DFT results

Task: estimate the r2SCAN+rVV10 result for a surface Hf atom (bonded to 6 O, and to N of the adsorbate; 1.4 Å below the adsorbate-free surface's top heavy atom; one of 2 alike) beside intact adsorbed benzotriazole on bare monoclinic HfO2(-111) (coverage 0.76 per nm²) (remark: at best metastable, as a reacted form is lower).
Answer: distance from Hf to its nearest bonded O neighbour 2.04 angstrom, distance from Hf to its farthest bonded O neighbor 2.18 angstrom and substrate–adsorbate bond distance d(Hf–N) 2.45 angstrom